Calculated properties

According to optB88-vdW//rev-vdW-DF2, Mo(CO)$_2$* → Mo(CO)* + CO* on Mo(321) precovered with 10.8 N atoms/nm² (slab cell with a surface area of 1.11 nm²) (remark: this method puts whole depositions too far uphill; the surface itself rearranges; the layer rearranges into a higher form than its reference, and a lower one may exist; the layer rearranges into a lower form than its reference; the layer has a lower arrangement that the search missed; the search may have missed a lower arrangement of the layer) has an energy of reaction with all species adsorbed separately of -0.52 eV.

At the r2SCAN+rVV10 level, a 180° domain wall on the (010) plane of Pca2_1 Hf$_{0.5}$Zr$_{0.5}$O$_2$ (with the tetragonal pattern reversed and the polar layers shifted by half a cell, cations ordered in planes that alternate along c, at +2% biaxial strain across the polar axis) (remark: not checked against measurements) shows a σ$_{DW}$ of 286.8 mJ/m², a barrier for rigid one-step wall motion, O staying in its cation tetrahedron of 342.9 mJ/m², a ΔP across the wall (O staying in its cation tetrahedron) of 92.3 μC/cm2 and an expansion normal to the domain wall of 4 pm.

According to LDA, layered hexagonal GaN alloyed with Zn and Ti (25% and 25% of the cation sublattice, respectively), flat layers imposed (relaxed lattice parameters and positions (zero stress), one Ga$_{24}$Zn$_{12}$Ti$_{12}$N$_{48}$ SQS, no configurational averaging) (remark: not checked against measurements) has an energy above the wurtzite phase of 213.4 meV per formula unit.

At the LAK on r2SCAN geometries level, monoclinic Ga$_2$O$_3$ (β phase, C2/m) with a substitutional Nb density of 9.5×10²⁰/cm³ (2.5% of the Ga lattice sites) (neutral dopant in a periodic supercell, site coordinated by 6 O, undoped r2SCAN lattice parameters, C$_s$ site symmetry, without SOC) (remark: the same calculation in HSE06 missed its lab check; dopant states pin the Fermi level, so the carrier count is an estimate) shows a Fermi level position above the VBM of 4.008 eV, an optical band gap widening of 0.766 eV, an electron effective mass from the plasma frequency of 0.379 m_0 and a ħω_p of 1.29 eV.

According to RPBE at r2SCAN's lattice, the H–Ge complex ($\mathrm{H_{i}}$–$\mathrm{Ge_{Ga}}$) in wurtzite GaN (charge 0, Cs symmetry, local vibrational mode: the 3rd highest of 3) has a harmonic vibrational frequency of 1235 1/cm.

At the r2SCAN+rVV10 level, Ti(NMe2)4 adsorbed on hydroxylated hexagonal La2O3(0001), with 10.0 OH per nm² (intact molecule, surface coverage 0.83 nm^-2) (remark: one of several forms of this termination; the surface is metastable, as it has a lower form) shows a deformation energy of the surface of 0.42 eV, an adsorbate distortion energy of 0.98 eV, an interaction energy of the deformed adsorbate and surface of -2.64 eV and an adsorption energy contribution from nonlocal vdW correlation of -0.82 eV.

At the r2SCAN+rVV10//rev-vdW-DF2 level, the reaction Ru(tmm)(CO)3* + O* → Ru(CH2C(CH)CH2)(CO)3* + OH* on Ru(10-15) (tmm: trimethylenemethane) (remark: the same calculation in rev-vdW-DF2 missed its lab check; a lower path, on which other bonds change too, may exist; only an estimate, as no saddle converged) shows a transition-state energy relative to the separately adsorbed reactants of 1.68 eV.

According to r²SCAN, a Zn atom (neighbours O at 1.86, 1.91, 1.98 and 2.09 Å; H at 1.81 Å; nearest metal In at 2.90 Å; 1.81 Å from the defect) at interstitial H (charge 0; as H on metal; nearest metals Zn at 1.8 Å, In at 2.0 Å, Zn at 2.8 Å, Zn at 2.9 Å and Zn at 3.0 Å) in amorphous In-Zn oxide (In:Zn = 1:5) (remark: a learned potential made the glass; the structure isn't a minimum in HSE06; this form is never the stable one in HSE06) has a s-orbital spin population in the atom's PAW sphere of -0.012 electrons, a spin-up minus spin-down p occupancy of the atom's PAW sphere of -0.007 electrons and a spin-up minus spin-down d occupation in the atom's PAW sphere of 0.073 electrons.

At the DD-PBE0 on HSE06 geometries level, the vacancy–F complex ($\mathrm{V_{C}}$–$\mathrm{F_{C}}$) in 4H-SiC (4H polytype, charge state 0, S = 1/2, both on quasi-cubic C sites, approximately C1 symmetry) shows a total carbon spin population of 0.20 electrons, a total fluorine spin population of 0.10 electrons and a total silicon spin population of 0.70 electrons.

At the a mean-field microkinetic model on optB88-vdW//rev-vdW-DF2 (worse than guessing on published processes) level, thermal ALD of Ni2Si on Ni-terminated δ-Ni2Si(100) (axes b < a < c) from Ni(tmeda)Cl2, then SiHCl3, then H2 (doses: 10 Pa for 2 s then 100 Pa for 10 s then 100 Pa for 10 s, with 5 s purges, tmeda: tetramethylethylenediamine) (remark: this model missed its lab check; growth from the precursor alone may be false; the model has no sink for the precursor's carbon, so any that stays limits growth; some by-products' volatility is assumed; self-limited growth) shows a net Ni gain per ALD cycle at a substrate temperature of 100 °C of 0.60 atoms/nm² and a net Si gain per ALD cycle at a substrate temperature of 100 °C of 0.30 atoms/nm².

According to optB88-vdW//rev-vdW-DF2, dissociation of adsorbed SiHF$_3$ into SiHF$_2$* and F* on Si-terminated Mo$_3$Si(110) (remark: not checked against measurements) has an energy of reaction with all species adsorbed separately of 0.00 eV.

At the r²SCAN level, an unsupported (110) film with a thickness of 0.64 nm, made of cubic Ir-Al compound IrAl (Pm-3m) (thickness of 3 atomic planes) (remark: not checked against measurements) shows a formation energy per atom relative to the parent bulk crystal at 0 K of 0.579 eV/atom and an effective surface energy γ$_{eff}$ at 0 K (excess energy per nominal area) of 2.20 J/m2.